Calculated properties

Compound; Symmetry; System; Method; Remark; Formation enthalpy [eV]
Ge4Si; Cm, no. 8; neutral missing Ge atom (site 5 of 8), germanium-rich, 50 atoms/cell; MACE-MPA-0 (machine-learned potential); -; 2.1
GaAl3P2As2; Cmm2, no. 35; neutral P antisite on the As site, supercell size: 32 atoms, reference: pure elements; WC; doubtful: it includes the strain energy of another functional's geometry; -0.3
Ti2Mn4Al3; P-3m1, no. 164; neutral Ti antisite on the Al site (next to 8 Mn and 6 Ti), supercell size: 36 atoms, reference: pure elements; r²SCAN; doubtful; 0.2
Mn2CuAs2O8; P-1; neutral O vacancy (site 4 of 4), 26-atom cell, from the pure elements; r²SCAN; -; 2.7
Sc4Pt2AgCu; R-3m, no. 166; neutral missing Pt atom, supercell size: 32 atoms, reference: pure elements; GGA-PBEsol; -; 3.3
Ti3Nb2; I4/mmm, no. 139; neutral H interstitial, niobium-rich, 25 atoms/cell; r²SCAN; -; -0.6
Ta2NbNi3Al6; Cm, no. 8; neutral Nb antisite on the Al site (site 3 of 6), supercell size: 36 atoms, reference: pure elements; r²SCAN; -; -0.2
YZrSb; I4/mmm, no. 139; neutral missing Y atom, supercell size: 30 atoms, reference: pure elements; LDA; doubtful: it includes the strain energy of another functional's geometry; 3.0
CaLa6Te8; I4/mmm, no. 139; neutral Ca antisite on the La site, supercell size: 30 atoms, reference: pure elements; LDA; doubtful: it includes the strain energy of another functional's geometry; 0.0
TiVN; P3m1, no. 156; neutral missing N atom, supercell size: 27 atoms, reference: pure elements; BEEF-vdW; doubtful: it includes the strain energy of another functional's geometry; 3.6
HfVAl2; P4/mmm; neutral V vacancy, 32-atom cell, from the pure elements; vdW-DF-C09; doubtful: it includes the strain energy of another functional's geometry; 1.0
MgY4Ag5; P4/mmm, no. 123; neutral Ag self-interstitial, supercell size: 40 atoms, reference: pure elements; PET-MAD-S 1.6 (machine-learned potential); -; 1.6